crystal  symmetry  case  method  remark  result
homogeneous gas reaction in which HfHI3 and BH3 swap ligands to yield HfH2I2 and BH2I  -  -  collision-limit rate theory on PW6B95-D3(BJ)//ωB97X-D3(BJ)  not checked against measurements; no saddle was found, and the real rate may be far lower; the pair may be trapped as a complex  decadic logarithm of an upper limit on the reaction rate constant in cm³ per molecule per second at 100 °C in the high-pressure limit -25.8; decadic logarithm of an upper limit on the reaction rate constant in cm³ per molecule per second at 200 °C in the high-pressure limit -21.9; decadic logarithm of an upper limit on the reaction rate constant in cm³ per molecule per second at 300 °C in the high-pressure limit -19.4; decadic logarithm of an upper limit on the reaction rate constant in cm³ per molecule per second at 400 °C in the high-pressure limit -17.6
Al(N(CH3)2) adsorbed on Al/Rh-terminated RhAl(110) precovered with 15.8 Al per nm²  -  1.01 nm² cell  optB88-vdW//rev-vdW-DF2  the same calculation in rev-vdW-DF2 missed its lab check on clean surfaces; the surface itself rearranges  formation energy referenced to solid Al and gas-phase CH4, NH3 and H2 0.72 eV; weakening of adsorption relative to the clean surface (positive if weaker) 0.91 eV
tungsten carbide  P-6m2  diffusion of interstitial Br, Br on the C site with that atom kicked out in the ground state, at the highest saddle point for 3D diffusion, where Br has 3 C and 4 W neighbors  r2SCAN  rough, from a coarse k-mesh  defect relaxation volume 23.3 Å3
amorphous InGaZnO_x (In/Ga/Zn molar ratio 2/3/1)  -  In atom (bonded to 6 O at 2.04 to 2.38 Å), pristine, quenched model 7  r2SCAN  such values missed their lab check, which had only other elements; a learned potential made the glass  ¹¹⁵In nuclear quadrupole coupling constant (C_Q) -102 MHz; η (EFG) 0.32
adlayer of atomic Ni on Ni/Si-terminated NiSi(010) (axes b < a < c)  -  1.16 nm² surface supercell  rev-vdW-DF2  the surface itself rearranges; lies above a mixture of thinner and denser layers in rev-vdW-DF2; may be far too high, as forms that rebuild the surface were set aside  work function Φ at 13.9 nm⁻² 4.78 eV; average net Bader charge on each adsorbate at 13.9 nm^-2 -0.21 e
amorphous Ga-Zn oxide (Ga:Zn = 1:2)  -  Ga atom (bonded to 4 O; 3.33 Å from the defect) at interstitial H (charge -1; as a hydroxyl; nearest metals Zn at 2.4 Å, Zn at 2.6 Å, Zn at 2.6 Å, Zn at 2.6 Å and Zn at 2.7 Å)  r2SCAN  such values missed their lab check; a learned potential made the glass; metals trap two of the electrons, and in HSE06 such forms are almost never as stable as charge +1; includes a lasting rearrangement of the glass  ⁷¹Ga quadrupole coupling C_Q (eQV_zz/h) 11.8 MHz; η (EFG) 0.58
reaction H2* + Cl* → HCl* + H* on Si-terminated PtSi(011) (axes b < a < c) precovered with 6.3 Cl per nm²  -  1.58 nm² surface supercell  optB88-vdW//rev-vdW-DF2  the same calculation in rev-vdW-DF2 missed its lab check on clean surfaces' barriers  transition-state energy relative to that on the clean surface, both referenced to the gas phase 0.96 eV
hydroxylated m-ZrO2(001) surface with 7.5 nm⁻² of bridging OH  -  reaction O-H* + TaCl5 → O-TaCl4* + HCl (first ligand exchange), 1.07 nm² surface cell  rev-vdW-DF2//r2SCAN+rVV10  r2SCAN+rVV10 missed its lab check on barriers; a higher saddle may lie on the way; a lower path may exist; the path ends above the lowest product, and the step's own rise may be far lower; the saddle may be that of another motion  overall barrier for reaction and desorption, taken as the largest uphill energy difference from any earlier to any later state 1.54 eV
amorphous InGaZnO_x (In/Ga/Zn molar ratio 5/1/6)  -  Zn atom (bonded to 4 O at 1.88 to 2.02 Å), pristine, quenched model 6  r2SCAN  such values missed their lab check; a learned potential made the glass  zinc-67 quadrupolar coupling C_Q 24.5 MHz; η (EFG) 0.42
CoSi2  Fm-3m  cleavage through a sheet of Zr on Co sites in the (111) plane, fluorite-type structure, 2.05 Zr per nm² or 1 per 4 primitive cells of the plane, neutral cell, cut between atomic planes 1.53 Å apart, with Si outermost on both sides  PBEsol on rescaled r2SCAN geometries  not checked against measurements  relaxed ΔW_sep per Zr atom (bulk-to-surface E_seg, negative if embrittling) -1.81 eV; relative shift of the relaxed separation work from the pure-crystal value -17.3 %; ideal work of separation to form two relaxed surfaces 2.83 J m-2
O vacancy near the interface of amorphous SiO2 on single-layer MoS2  -  z = 3.5 Å into a-SiO2 (z = 0 at interface 2), bonding neighbors: 2 Si  TASK  one site in one model; a metastable level in HSE06; includes a wider rearrangement of the stack; not converged with the cell's size; the same calculation in HSE06 missed its lab check  trap level E_t(+2/+1) measured from E_V of the MoS2 monolayer 0.62 eV
H2* → 2 H* on the (110) facet of CoAl, Al/Co-terminated and precovered with 3.3 N(CH3)2 per nm²  -  0.91 nm² surface supercell  rev-vdW-DF2  this method missed its lab check on clean surfaces' barriers; the saddle is mainly another motion than the bond's breaking  forward activation barrier from the adsorbed reactant 0.12 eV; reverse barrier height, E_b,rev, from products at infinite separation on the surface 1.52 eV; E_a,app (from the gas-phase reactant) 0.03 eV